Calculated properties

HSE06 run on Ag4Zr(110) surface [I4/m, No. 87], 4.6 Å thick film (remark: doubtful: it includes the strain energy of another functional's geometry) finished: surface energy = 1.11 J/m2
PBEsol run on Ni2Si [P4/nmm], (100) surface, 8.5 Å film finished: surface energy = 2.13 J/m2